First-principles data

F6 Ge1 Mg1 [#148] by r2SCAN + spin-orbit coupling → spin splitting ΔEVB 0.00 meV, k-linear spin-splitting coefficient of the valence band 0.00 eV Å, conduction-band spin splitting Δc 0.00 meV, spin-splitting strength α in the conduction band 0.00 eV Å
Au1 Cl2 H3 Rb6 [#12] by r2SCAN + spin-orbit coupling → spin splitting ΔEVB 0.00 meV, k-linear spin-splitting coefficient of the valence band 0.00 eV Å, conduction-band spin splitting Δc 0.00 meV, spin-splitting strength α in the conduction band 0.00 eV Å
La2 S2 Se1 [#164] by r2SCAN + spin-orbit coupling → spin splitting ΔEVB 0.00 meV, k-linear spin-splitting coefficient of the valence band 0.00 eV Å, conduction-band spin splitting Δc 0.00 meV, spin-splitting strength α in the conduction band 0.00 eV Å
Bi2 Hg1 Rb4 [#166] by r2SCAN + spin-orbit coupling → spin splitting ΔEVB 0.00 meV, k-linear spin-splitting coefficient of the valence band 0.00 eV Å, conduction-band spin splitting Δc 0.00 meV, spin-splitting strength α in the conduction band 0.00 eV Å
C₉H₃BrOS₂ [#2] by r2SCAN + spin-orbit coupling → spin splitting ΔEVB 0.00 meV, k-linear spin-splitting coefficient of the valence band 0.00 eV Å, conduction-band spin splitting Δc 0.00 meV, spin-splitting strength α in the conduction band 0.00 eV Å
Ba2 Bi1 I1 [#166] by r2SCAN + spin-orbit coupling → spin splitting ΔEVB 0.00 meV, k-linear spin-splitting coefficient of the valence band 0.00 eV Å, conduction-band spin splitting Δc 0.00 meV, spin-splitting strength α in the conduction band 0.00 eV Å
O11 Ra1 Ta2 V2 [#166] by r2SCAN + spin-orbit coupling → spin splitting ΔEVB 0.00 meV, k-linear spin-splitting coefficient of the valence band 0.00 eV Å, conduction-band spin splitting Δc 0.00 meV, spin-splitting strength α in the conduction band 0.00 eV Å
F6 Na1 Pa1 [#225] by r2SCAN + spin-orbit coupling → spin splitting ΔEVB 0.00 meV, k-linear spin-splitting coefficient of the valence band 0.00 eV Å, conduction-band spin splitting Δc 0.00 meV, spin-splitting strength α in the conduction band 0.00 eV Å
P5 Sr1 [#4] by r2SCAN + spin-orbit coupling → spin splitting ΔEVB 3 meV, conduction-band spin splitting Δc 6 meV
Tl2SrZrSe4 [P2/m] by r2SCAN + spin-orbit coupling → spin splitting ΔEVB 0.00 meV, k-linear spin-splitting coefficient of the valence band 0.00 eV Å, conduction-band spin splitting Δc 0.00 meV, spin-splitting strength α in the conduction band 0.00 eV Å
K2NiF4-type SrLaCoO₄ [#107] by r2SCAN + spin-orbit coupling → spin splitting ΔEVB 11 meV, conduction-band spin splitting Δc 0.00 meV
Na2ThP2 [P-3m1] by r2SCAN + spin-orbit coupling → spin splitting ΔEVB 0.00 meV, k-linear spin-splitting coefficient of the valence band 0.00 eV Å, conduction-band spin splitting Δc 0.00 meV, spin-splitting strength α in the conduction band 0.00 eV Å